r²SCAN+rVV10 run on freestanding (001)-oriented tetragonal Hf0.5Zr0.5O2 (P42/nmc) thin film with a thickness of 8 cation layers, orientation referred to a 3.6 Å × 3.6 Å × 5.2 Å cell, cation planes alternately Hf and Zr, 2 surface O per 26 Å² on each face replaced with 2 F apiece (remark: not checked against measurements; it may have no barrier to the lower form; only metastable) finished: mean bond length of F bound to 2 cations (at the face with the lower vacuum level) = 2.10 Å, mean Bader charge of F bound to 2 cations (at the face with the lower vacuum level) = -0.74 e, mean bond length of O bound to 2 cations (at the face with the lower vacuum level) = 1.93 Å, mean Bader charge of O bound to 2 cations (at the face with the lower vacuum level) = -1.15 e